DFT results

We ran HSE06+D3(BJ) on In₂IClBr₄ (P1) and found that its ΔH_f is -1.15 eV/atom.
We ran hybrid DFT (HSE06) on Zr₆Ni₂ON (C2/m) and found that its ΔH_f is -1.19 eV/atom.
When Sr6Te2S3Se (C2) is calculated with r2SCAN+D3(BJ)-ATM, the ΔH_f is -2.32 eV/atom.
We ran DFT (r2SCAN) on the cesium potassium cadmium fluoride Cs₂KCdF₆ (C2/m) (remark: doubtful) and found that its ΔH_f is -2.55 eV/atom.
When the Au-Mg-Cu compound AuMgCu₂ (P4/mmm) is calculated with LAK, the ΔH_f is -0.18 eV/atom.
We ran vdW-DF-cx on the niobium iridium germanide NbIrGe (P-6m2) and found that its ΔH_f is -0.57 eV/atom.
When the yttrium germanide YGe₂ (I4/mmm) is calculated with DFT-LDA, the ΔH_f is -0.47 eV/atom.
When the nickel arsenide Ni₂As (Fm-3m) is calculated with AM05, the ΔH_f is -0.18 eV/atom.
When the tantalum niobium vanadium nitride TaNb₂VN₄ (P3m1) is calculated with DFT (PBEsol), the ΔH_f is -1.30 eV/atom.
We ran DFT (r2SCAN) on D019 MoRh₃ and found that its ΔH_f is -0.26 eV/atom.
When the gold gallium iodide AuGaI₄ (I-4) is calculated with DFT (PBEsol), the ΔH_f is -0.50 eV/atom.
We ran HSE06+D3(BJ) on TaReS₃Te (P3m1) and found that its ΔH_f is -0.60 eV/atom.
We ran DFT (r2SCAN) on the Ca-Pt-Cu compound CaPtCu₄ (P-6m2) and found that its ΔH_f is -0.32 eV/atom.
When Mg2NF (I41/amd) is calculated with DFT-LDA, the ΔH_f is -1.97 eV/atom.
We ran r2SCAN+SOC on the Pt-Cd compound PtCd₃ (C2/m) and found that its ΔH_f is -0.16 eV/atom.
When A15 Zr3Sn (Pm-3n) is calculated with LAK, the ΔH_f is -0.31 eV/atom.